Simulation summary

## Tb₂Te₃ (Fddd, no. 70)
Boltzmann equation in r²SCAN results
wave-like tunneling fraction of the lattice thermal conductivity at room temperature from the Boltzmann transport equation with r2SCAN: 6.98 %
ratio of maximum to minimum directional lattice thermal conductivity at room temperature from the Boltzmann transport equation with the r2SCAN functional: 1.11
minimum principal component of κph(300 K) from the BTE at the r²SCAN level: 2.07 W/mK
mean fractional phonon linewidth at room temperature from r²SCAN Boltzmann transport calculations: 1.18 %
directionally averaged lattice contribution to the thermal conductivity at room temperature (DFT, r2SCAN): 2.15 W/mK

## Y₃ScO₆ (R3̄, no. 148)
Boltzmann equation in r²SCAN results
wave-like tunneling fraction of the lattice thermal conductivity at room temperature from the Boltzmann transport equation with r2SCAN: 3.94 %
ratio of maximum to minimum directional lattice thermal conductivity at room temperature from the Boltzmann transport equation with the r2SCAN functional: 1.10
smallest principal value of the lattice thermal conductivity tensor at room temperature calculated with the r²SCAN functional: 11.51 W/mK
mean fractional phonon linewidth at room temperature from r²SCAN Boltzmann transport calculations: 1.42 %
average lattice thermal conductivity at room temperature from the Boltzmann transport equation with r2SCAN: 12.25 W/mK

## Ba3Cr2S6 (R-3c)
Boltzmann equation in r²SCAN results
wave-like tunneling fraction of the lattice thermal conductivity at room temperature from the Boltzmann transport equation with r2SCAN: 11.06 %
mean fractional phonon linewidth at room temperature from r²SCAN Boltzmann transport calculations: 2.23 %

## CdZnSn2As4 (I-4)
Boltzmann equation in r²SCAN+rVV10 results
wave-like tunneling fraction of the lattice thermal conductivity at room temperature from the Boltzmann transport equation with r2SCAN: 1.00 %
lattice thermal conductivity anisotropy κ_max/κ_min at room temperature (dispersion-corrected r2SCAN): 1
vdW-corrected r2SCAN phonon thermal conductivity κph in the direction of poorest heat conduction at room temperature: 10.16 W/mK
average frequency-normalised phonon broadening at room temperature from r2SCAN including dispersion interactions: 1.3 %
average lattice thermal conductivity at room temperature from the Boltzmann transport equation with r2SCAN: 10.16 W/mK